Formula  Space group  Case  Functional  Remark  Result
wurtzite GaN  P6$_3$mc, hexagonal  complex of an O atom occupying a N lattice site and a F interstitial  HSE06 hybrid DFT  F_i can rearrange into a lower defect  binding energy (positive if they attract) (Fermi level at mid-gap) 0.99 eV; binding energy (positive if they attract) (Fermi level at the conduction band's bottom) 0.99 eV; binding energy (positive if they attract) (between neutral defects) 3.51 eV
α-Al$_2$O$_3$  -  complex of a Cl atom occupying an O lattice site and a Ga atom occupying an Al lattice site  r2SCAN meta-GGA  some electrons of Ga_Al(-2) may be the host's own  binding energy (positive if they attract) (Cl_O(+1) + Ga_Al(-2) → Cl_O–Ga_Al(-1)) 1.94 eV
baddeleyite-type HfO$_2$  -  complex of a Ca atom occupying a Hf lattice site and a Cu interstitial  PBE0  the host may rearrange around Ca_Hf(0)  binding energy (positive if they attract) (Ca_Hf(0) + Cu_i(+2) → Ca_Hf–Cu_i(+2)) 0.34 eV
4H-SiC  -  complex of a N atom occupying a C lattice site and a H interstitial  r2SCAN meta-GGA  -  binding energy (positive if they attract) (N_C(+1) + H_i(+1) → N_C–H_i(+2)) -0.43 eV; binding energy (positive if they attract) (N_C(+1) + H_i(-1) → N_C–H_i(0)) 0.74 eV
monoclinic ZrO$_2$  P2$_1$/c, monoclinic  complex of an Al atom occupying a Zr lattice site and a Ca atom occupying a Zr lattice site  PBE0  -  binding energy (positive if they attract) (Al_Zr(-1) + Ca_Zr(-2) → Al_Zr–Ca_Zr(-3)) 0.02 eV
beta-Ga$_2$O$_3$  C2/m, monoclinic  complex of a C atom occupying an O lattice site and a S atom occupying an O lattice site  PBE0  -  binding energy (positive if they attract) (C_O(0) + S_O(0) → C_O–S_O(0)) 1.29 eV
alpha-quartz SiO2  P3221  Al on Si's site next to Zr on Si's site  HSE06 hybrid DFT  the host may rearrange around Al_Si–Zr_Si(+1)  binding energy (positive if they attract) (Al_Si(+1) + Zr_Si(0) → Al_Si–Zr_Si(+1)) 0.15 eV
HfZrO4  Pc  vacancy of Zr next to interstitial H, an ordered alloy  r2SCAN meta-GGA  the host may rearrange around v_Zr–H_i(0); the host may rearrange around v_Zr(-1); v_Zr can rearrange into a lower defect  binding energy (positive if they attract) (v_Zr(-1) + H_i(+1) → v_Zr–H_i(0)) 1.49 eV
bixbyite In2O3  Ia-3  F on O's site next to Sn on In's site  r2SCAN meta-GGA  -  binding energy (positive if they attract) (F_O(+1) + Sn_In(+1) → F_O–Sn_In(+2)) -0.61 eV